Computed values

Calculations on an O atom (bonded to 1 Ga and 3 Zn; 3.27 Å from the defect) at an O vacancy (charge +2; the missing O was bonded to 2 Ga and 2 Zn; nearest metals Ga at 1.8 Å, Ga at 2.0 Å, Zn at 2.1 Å, Zn at 2.6 Å and Zn at 3.4 Å) in amorphous gallium zinc oxide with an atomic Ga:Zn ratio of 1:1 with HSE06 on r2SCAN geometries (remark: such values missed their lab check; a learned potential made the glass) yield a C_Q(¹⁷O) of 2.23 MHz.
Calculations on an O atom (bonded to 4 Zn; 3.44 Å from the defect) at an O vacancy (charge +2; the missing O was bonded to 4 Zn; nearest metals Zn at 2.2 Å, Zn at 2.4 Å, Zn at 2.5 Å, Zn at 2.8 Å and Zn at 3.5 Å) in amorphous indium zinc oxide with an atomic In:Zn ratio of 1:3 with HSE06 on r2SCAN geometries (remark: such values missed their lab check; a learned potential made the glass) yield a C_Q(¹⁷O) of -1.49 MHz.
Calculations on an O atom (bonded to 2 In and 1 Ga; 3.52 Å from the defect) at an O vacancy holding one H (charge +1; as H on metal; the missing O was bonded to 4 In; nearest metals In at 2.1 Å, In at 2.1 Å, In at 2.4 Å, In at 2.5 Å and Ga at 3.4 Å) in amorphous indium gallium oxide with an atomic In:Ga ratio of 2:1 with HSE06 on r2SCAN geometries (remark: such values missed their lab check; a learned potential made the glass; the sign means little, as η is near 1) yield a C_Q(¹⁷O) of 3.39 MHz.
Calculations on an O atom (bonded to 4 In and 1 Zn; 3.34 Å from the defect) at an O vacancy holding two H (charge +2; as one H on metal and a hydroxyl; the missing O was bonded to 2 In and 1 Zn; nearest metals Zn at 1.8 Å, In at 2.2 Å, In at 2.5 Å, In at 3.4 Å and In at 3.4 Å) in amorphous indium zinc oxide with an atomic In:Zn ratio of 5:1 with HSE06 on r2SCAN geometries (remark: such values missed their lab check; a learned potential made the glass) yield a C_Q(¹⁷O) of -1.75 MHz.
With LAK on r2SCAN geometries, we obtain for an O atom (bonded to 1 In, 2 Ga and 1 Zn; 3.43 Å from the defect) at an O vacancy (charge 0; the missing O was bonded to 2 In and 2 Ga; nearest metals Ga at 1.6 Å, In at 2.0 Å, In at 2.2 Å, Ga at 2.2 Å and Zn at 3.5 Å) in amorphous In-Ga-Zn oxide (In:Ga:Zn = 2:3:1) (remark: such values missed their lab check; a learned potential made the glass) a C_Q(¹⁷O) of -2.69 MHz.
With DFT-r2SCAN, we obtain for an O atom (neighbours Zn at 1.97 Å (which has 4 O), Zn at 2.06 Å (5 O), In at 2.17 Å (6 O), Zn at 2.41 Å (4 O); 2.59 Å from the defect) at an O vacancy with one H 2.6 Å away (charge -1; as H on metal; the missing O was bonded to 2 In and 1 Zn; the metals nearest to the vacant site are Zn at 1.7 Å, In at 1.7 Å, In at 1.9 Å, In at 3.2 Å and Zn at 3.7 Å) in amorphous indium zinc oxide with an atomic In:Zn ratio of 1:2 (remark: such values missed their lab check; a learned potential made the glass; metals trap two of the electrons, and in HSE06 such forms are almost never as stable as charge +1) a C_Q(¹⁷O) of -3.16 MHz and an electric-field-gradient (EFG) asymmetry η of 0.81.
With r2SCAN with semicore states, we obtain for an O atom (bonded to 1 In and 2 Ga at 1.84 to 2.13 Å) in a-InGaZnO (In:Ga:Zn = 1:2:1) (defect-free, quenched sample 8) (remark: such values missed their lab check; a learned potential made the glass) a C_Q(¹⁷O) of 5.64 MHz.
With LAK on r2SCAN geometries, we obtain for an O atom (bonded to 1 In, 1 Ga and 1 Zn; 3.90 Å from the defect) at interstitial H (charge +1; as a hydroxyl; nearest metals In at 2.4 Å, In at 2.6 Å, Ga at 3.0 Å, In at 3.1 Å and In at 3.3 Å) in amorphous In-Ga-Zn oxide (In:Ga:Zn = 3:2:1) (remark: such values missed their lab check; a learned potential made the glass) a C_Q(¹⁷O) of 4.15 MHz.
Calculations on an O atom (bonded to 3 Ga; 2.87 Å from the defect) (the lower in coupling of 2 such) at an O vacancy holding one H (charge +1; as H on metal; the missing O was bonded to 3 Ga and 1 Zn; nearest metals Ga at 1.7 Å, Ga at 2.1 Å, Ga at 2.3 Å, Zn at 2.8 Å and Ga at 3.5 Å) in amorphous gallium zinc oxide with an atomic Ga:Zn ratio of 5:1 with LAK on r2SCAN geometries (remark: such values missed their lab check; a learned potential made the glass) yield a C_Q(¹⁷O) of 5.22 MHz.
With DFT-r2SCAN, we obtain for an O atom (bonded to 2 Ga and 2 Zn; 3.05 Å from the defect) at an O vacancy (charge 0; the missing O was bonded to 1 In, 1 Ga and 2 Zn; nearest metals Zn at 1.7 Å, In at 1.7 Å, Zn at 1.8 Å, Ga at 2.4 Å and Ga at 3.6 Å) in a-InGaZnO (In:Ga:Zn = 1:4:1) (remark: such values missed their lab check; a learned potential made the glass) a C_Q(¹⁷O) of 5.13 MHz and an electric-field-gradient (EFG) asymmetry η of 0.38.
With r2SCAN with semicore states, we obtain for an O atom (bonded to 3 Ga at 1.83 to 1.94 Å) in amorphous gallium zinc oxide with an atomic Ga:Zn ratio of 2:1 (defect-free, quenched sample 6) (remark: such values missed their lab check; a learned potential made the glass) a C_Q(¹⁷O) of 6.28 MHz.
Calculations on an O atom (bonded to 1 In and 2 Ga; 3.34 Å from the defect) at interstitial H (charge -1; as H on metal; nearest metals Ga at 1.6 Å, Ga at 2.9 Å, In at 2.9 Å, In at 3.0 Å and Ga at 3.2 Å) in amorphous In-Ga oxide (In:Ga = 3:1) with DFT-r2SCAN (remark: such values missed their lab check; a learned potential made the glass; usually not the lowest form at this charge) yield a C_Q(¹⁷O) of 4.58 MHz and an electric-field-gradient (EFG) asymmetry η of 0.72.